Simulation summary

Q: What does PBEsol on HSE06 geometries give for Al on Hf's site next to interstitial H in HfZrO4 (Pc) (polar orthorhombic phase, Hf and Zr in alternate (001) planes, charge -1, spin 1/2, about C1 symmetry, nucleus: Zr with 7 O at 2.07 to 2.25 Å, 3.54 Å from the atom with the most spin) (remark: this charge is never the stable one)?
A: The net unpaired spin inside the atomic Voronoi polyhedron is 0.042 electrons.